First-principles data

monoclinic K2AgMnBr6 (space group C2/m) was studied in r²SCAN+U+rVV10, where its saturation magnetization equals 0.16 T and its spin polarization ratio at the Fermi level equals 100 %.